DFT results

t-Hf₀.₅Zr₀.₅O₂ (space group P42/nmc) co-doped with 12.5% La and 6.25% Ce on cation sites plus 3.12% compensating V_O per O site, zero stress, one Hf₁₃Zr₁₃La₄Ce₂O₆₂ special quasirandom structure (SQS) / DFT-PBEsol (remark: not checked against measurements; the tetragonal cell is distorted, and is tetragonal only on average) / mean optical permittivity: 5.44
tetragonal Hf₀.₅Zr₀.₅O₂ (P42/nmc), in-plane lattice fixed to the polar phase's (101) plane at -2% biaxial strain, most stable orientation of this phase, one Hf₁₆Zr₁₆O₆₄ special quasirandom structure / DFT (r2SCAN) (remark: not checked against measurements) / mean optical permittivity: 4.90
Hf₀.₅Zr₀.₅O₂:(Al,Ta) in the polar Pca2₁ phase, on 6.25% and 6.25% of cation sites respectively, zero stress, one Hf₁₄Zr₁₄Al₂Ta₂O₆₄ special quasirandom structure (SQS) / r2SCAN+rVV10 (remark: not checked against measurements) / mean optical permittivity: 4.86
polar orthorhombic (Pca2_1) Hf₀.₅Zr₀.₅O₂, Y on 6.25% of cation sites, Ce on 3.12% of cation sites, compensating O vacancies on 1.56% of O sites, zero stress, one Zr₁₅Hf₁₄Y₂CeO₆₃ special quasirandom structure (SQS) / hybrid DFT (HSE06) (remark: not checked against measurements) / mean optical permittivity: 4.52
tetragonal (P42/nmc) HfO2 with Si on 3.12% of the cation sites and Ti on 3.12% of the cation sites, stress-free, one quasi-random Hf30SiTiO64 cell / DFT (LDA) (remark: not checked against measurements; the tetragonal cell is distorted, and is tetragonal only on average) / mean optical permittivity: 5.18
tetragonal (P42/nmc) ZrO2, clamped to the polar phase's (011) plane at -2% biaxial strain, in its own lowest orientation / DFT (r2SCAN) (remark: not checked against measurements) / mean optical permittivity: 5.10
polar orthorhombic ZrO₂ (space group 29) with cation-site Cd at 6.25% and compensating O vacancies on 3.12% of the O sublattice, zero stress, one Zr₃₀Cd₂O₆₂ special quasirandom structure (SQS) / DFT (r2SCAN) (remark: not checked against measurements) / mean optical permittivity: 4.97
polar orthorhombic ZrO₂ (space group 29) with cation-site Bi at 6.25% and compensating O vacancies on 1.56% of the O sublattice, zero stress, one Zr₃₀Bi₂O₆₃ special quasirandom structure (SQS) / DFT (LDA) (remark: not checked against measurements) / mean optical permittivity: 5.61
tetragonal ZrO₂ in P42/nmc with Sn at 3.12% of the cation sites and uncompensated O vacancies at 1.56% of the O sites, zero stress, one Zr₃₁SnO₆₃ special quasirandom structure (SQS) / DFT (LDA) (remark: not checked against measurements) / mean optical permittivity: 5.69
tetragonal P42/nmc ZrO₂ with Mg substituting 3.12% of the cation sites and charge-compensating vacancies on 1.56% of the O sites, in-plane lattice fixed to the polar phase's (111) plane at 0% biaxial strain, most stable orientation of this phase, one Zr₃₁MgO₆₃ special quasirandom structure / r2SCAN+rVV10 (remark: not checked against measurements) / mean optical permittivity: 5.03
Si-doped tetragonal ZrO₂ (P42/nmc) with 6.25% of the cation sites substituted, in-plane lattice fixed to the polar phase's (001) plane at 0% biaxial strain, most stable orientation of this phase, one Zr₃₀Si₂O₆₄ special quasirandom structure / DFT (r2SCAN) (remark: not checked against measurements; the tetragonal cell is distorted, and is tetragonal only on average) / mean optical permittivity: 4.89
tetragonal ZrO₂ in P42/nmc with Ge at 6.25% of the cation sites and uncompensated O vacancies at 3.12% of the O sites, zero stress, one Zr₃₀Ge₂O₆₂ special quasirandom structure (SQS) / DFT (r2SCAN) (remark: not checked against measurements) / mean optical permittivity: 5.16
monoclinic P21/c ZrO₂ co-doped with In (12.5%) and Ta (12.5%) on the cation sublattice, zero stress, one Zr₂₄In₄Ta₄O₆₄ special quasirandom structure (SQS) / hybrid DFT (HSE06) (remark: not checked against measurements) / mean optical permittivity: 4.53
tetragonal P42/nmc HfO₂ with Al substituting 6.25% of the cation sites and charge-compensating vacancies on 1.56% of the O sites, in-plane lattice fixed to the polar phase's (001) plane at +1% biaxial strain, most stable orientation of this phase, one Hf₃₀Al₂O₆₃ special quasirandom structure / DFT-PBEsol (remark: not checked against measurements; the tetragonal cell is distorted, and is tetragonal only on average) / mean optical permittivity: 4.99
polar orthorhombic ZrO₂ (space group 29) with cation-site Be at 3.12% and compensating O vacancies on 1.56% of the O sublattice, zero stress, one Zr₃₁BeO₆₃ special quasirandom structure (SQS) / DFT-PBEsol (remark: not checked against measurements) / mean optical permittivity: 5.41
Ti-doped tetragonal HfO₂ (P42/nmc) with 6.25% of the cation sites substituted, in-plane lattice fixed to the polar phase's (111) plane at -1% biaxial strain, most stable orientation of this phase, one Hf₃₀Ti₂O₆₄ special quasirandom structure / DFT (LDA) (remark: not checked against measurements; the tetragonal cell is distorted, and is tetragonal only on average) / mean optical permittivity: 5.25